Computed values

Q: What does SG4 give for LaIr5Al2 [I4/mmm]?
A: The mean density of states in a window of roughly ±0.2 eV centred on E$_F$ is 0.512 states/eV per atom, the arithmetic mean of the Voigt and Reuss shear moduli is 115.4 GPa, the Young's modulus E in the Hill approximation is 295.1 GPa, the c$_{11}$ is 360.4 GPa, the c$_{12}$ is 145.3 GPa and the c$_{13}$ is 161.0 GPa.

Q: What does DFT-PBEsol give for ScPt$_5$Al$_2$ [I4/mmm] (on the lattice of YPt5Al2)?
A: The min. optical phonon freq. at Γ (imag. as negative) is 68.34 cm⁻¹.

Q: What does PET-MAD-S 1.6 (machine-learned potential) give for In$_3$Ga$_3$As$_4$Bi$_2$ [P3m1] (remark: without LO-TO splitting)?
A: The highest optical phonon frequency at Γ is 248 cm⁻¹.

Q: What does DFT-PBEsol give for ZnSn$_2$O$_5$ [Cmcm] (remark: without LO-TO splitting)?
A: The highest optical phonon frequency at Γ is 723 cm⁻¹.